*MoO2Cl2 → *MoO2Cl + *Cl over Mo(111) | optB88-vdW//rev-vdW-DF2 (remark: this method puts whole depositions too far uphill) | reaction energy for separately adsorbed reactants and products: -0.68 eV
*Ru(CH2CHCH) → *Ru + *CH2CHCH on Ru(0001) | RPBE//rev-vdW-DF2 (remark: this method puts whole depositions too far uphill) | reaction energy for separately adsorbed reactants and products: 0.01 eV